Computed values

When the [Cu(C2H6O2)(H2O)2]⁺ cation in water (distorted T-shaped, singlet, ligand bound by 1 alcohol OH, protonated at alcohol O and coordinated alcohol O; ligand, in any protonation state: ethylene glycol) is calculated with ωB97M-V/SMD//B3LYP-D4 with no outer waters, the Wiberg bond order between Cu and the ligand's alcohol OH is 0.07, the minimum Cu–water Wiberg bond order is 0.18 and the max Wiberg BO for Cu–aqua bonds is 0.19.